First-principles data

1. ScFe₄P₂ (No. 136): DFT (LDA) density of states within about 0.4 eV of the Fermi level 1.063 states/eV per atom, spin polarisation near the Fermi level -3.48 %, largest spin moment on one atom 0.440 μB
2. Co₄Ni₃Ag (No. 10), neutral vacancy on the Ag sublattice, calculated in a cell of 32 atoms: DFT-r2SCAN density of states within about 0.4 eV of the Fermi level 0.921 states/eV per atom, spin polarisation near the Fermi level -70.18 %, net spin moment of the cell 39.18 μB, largest spin moment on one atom 2.078 μB
3. Ca₂BiO₄ (No. 227), neutral vacancy on the Ca sublattice, calculated in a cell of 56 atoms: PBEsol+D3(BJ) density of states within about 0.4 eV of the Fermi level 0.304 states/eV per atom
4. Zr3Ta2Ge3 (P63/mcm): optB88-vdW density of states within about 0.4 eV of the Fermi level 0.606 states/eV per atom